* BaIrGeBi (P4/nmm, No. 129): r²SCAN+rVV10 absorption of a small sphere in water (400 to 700 nm) 22 μm²/μm³, absorption of a small sphere in water (700 to 1350 nm) 5.3 μm²/μm³
* C<sub>13</sub>H<sub>12</sub>N<sub>4</sub>O<sub>2</sub>S<sub>2</sub> (P-1, No. 2): r²SCAN+rVV10 distance to the next valence band 0.02 eV
* Ba4GeSiS8 (Pmc21): r²SCAN+rVV10 field gradient Vzz (Ge) 2.43 ×10²¹ V/m², field gradient's asymmetry (Ge) 0.08, quadrupole coupling size (Ge) 11.5 MHz, highest NQR line (Ge) 1.92 MHz, field gradient Vzz (Si) 0.30 ×10²¹ V/m², field gradient's asymmetry (Si) 0.87
* Na<sub>2</sub>HgGe<sub>2</sub>S<sub>6</sub> (Cc, No. 9): DFT-r2SCAN energy above hull 2 meV/atom, cohesive energy 3.26 eV/atom, density 3.61 g/cm³, formation energy with spin-orbit coupling -0.712 eV/atom